{"formula": "rocksalt RbI", "experiment": "electron mass 0.72 m_e (polaron mass, cyclotron resonance)", "xc": "RPBE", "electron effective mass [m0]": 0.39}
{"formula": "BaCaMgTeO6", "sg": "F-43m, #216", "case": "at the lattice parameters of BaSrMgTeO6", "xc": "GGA-PBE", "electron effective mass [m0]": 0.34}